r2SCAN gives CdIn2O4 [Imma] an electronic part of the relative permittivity at the r²SCAN level of 4.74.

r2SCAN gives NaMgPO₄·H₂O [Pmn2₁] an electronic part of the relative permittivity at the r²SCAN level of 2.42.

r2SCAN predicts that K2PdTe2 [Immm] has an electronic part of the relative permittivity at the r²SCAN level of 6.92.

r2SCAN gives potassium silver oxide (KAgO) [I4/mmm] an electronic part of the relative permittivity at the r²SCAN level of 3.66.

Experimentally, CuBr (F-43m) has an electronic permittivity of 4.06. r2SCAN gives gamma-copper(I) bromide an electronic part of the relative permittivity at the r²SCAN level of 5.12.

r2SCAN predicts that Si₂O₃(OH)₂·2H₂O [Fdd2] has an electronic part of the relative permittivity at the r²SCAN level of 2.03.

r2SCAN gives rubidium lithium beryllium fluoride (RbLiBeF₄) [Pna2₁] an electronic part of the relative permittivity at the r²SCAN level of 1.83.

r2SCAN gives rubidium yttrium sulfide (RbYS₂) [R3̄m] an electronic part of the relative permittivity at the r²SCAN level of 4.44.

r2SCAN predicts that Cs₂TaOF₅ [I4mm] has an electronic part of the relative permittivity at the r²SCAN level of 2.21.

r2SCAN predicts that CaGeN2 [I-42d] has an electronic part of the relative permittivity at the r²SCAN level of 5.19.

Experimentally, NaF (Fm-3m) has an electronic permittivity of 1.7 (square of refractive index). r2SCAN predicts that NaF [R3m] has an electronic part of the relative permittivity at the r²SCAN level of 1.81.

r2SCAN predicts that BaAlBO₄ [P6₃] has an electronic part of the relative permittivity at the r²SCAN level of 3.01.

r2SCAN gives Cu₂Mg₂Se₂S [R3m] an electronic part of the relative permittivity at the r²SCAN level of 7.26.

r2SCAN predicts that sodium silver chloride (Na₄Ag₃Cl₇) [R3̄m] has an electronic part of the relative permittivity at the r²SCAN level of 3.20.

r2SCAN predicts that BaSrNF [R3m] has an electronic part of the relative permittivity at the r²SCAN level of 4.67.

r2SCAN predicts that orthorhombic lithium thiogallate has an electronic part of the relative permittivity at the r²SCAN level of 4.55.

r2SCAN predicts that barium tellurite [P2₁/m] has an electronic part of the relative permittivity at the r²SCAN level of 3.72.

r2SCAN predicts that rubidium peroxide [Immm] has an electronic part of the relative permittivity at the r²SCAN level of 2.57.

r2SCAN predicts that pyrophyllite-1Tc (AlSi₂O₅(OH)) has an electronic part of the relative permittivity at the r²SCAN level of 2.53.

When Cu2ZnGeS4 (phase not stated) is measured, the electronic permittivity is 6.3 (Sellmeier extrapolation to infinite wavelength, spectroscopic ellipsometry). r2SCAN predicts that wurtzite-stannite copper zinc germanium sulfide [Pmn2₁] has an electronic part of the relative permittivity at the r²SCAN level of 7.70.

r2SCAN gives lithium chloride monoammoniate [Cmc2₁] an electronic part of the relative permittivity at the r²SCAN level of 2.34.

r2SCAN predicts that scheelite-type thorium germanate has an electronic part of the relative permittivity at the r²SCAN level of 4.11.

r2SCAN gives LiAlPoTe [I2₁2₁2₁] an electronic part of the relative permittivity at the r²SCAN level of 6.19.

r2SCAN predicts that Ba₂Ca(BO₃)₂ [R3̄m] has an electronic part of the relative permittivity at the r²SCAN level of 3.24.

r2SCAN predicts that CuHgSCl [Pmma] has an electronic part of the relative permittivity at the r²SCAN level of 5.83.

r2SCAN predicts that barium hexafluorohafnate [R3̄] has an electronic part of the relative permittivity at the r²SCAN level of 2.32.

r2SCAN predicts that lithium tin nitride (Li₂SnN₂) [P3̄m1] has an electronic part of the relative permittivity at the r²SCAN level of 5.72.

r2SCAN predicts that cesium hexafluorobismuthate [R3̄] has an electronic part of the relative permittivity at the r²SCAN level of 2.07.

r2SCAN predicts that MgAlSiN3 [Cc] has an electronic part of the relative permittivity at the r²SCAN level of 4.12.

r2SCAN gives Ca₃SiH₂ [Cmcm] an electronic part of the relative permittivity at the r²SCAN level of 10.45.

r2SCAN predicts that lithium zinc phosphide (Li₄ZnP₂) [R3m] has an electronic part of the relative permittivity at the r²SCAN level of 8.19.

r2SCAN gives LuCd2NbO6 [R3] an electronic part of the relative permittivity at the r²SCAN level of 4.63.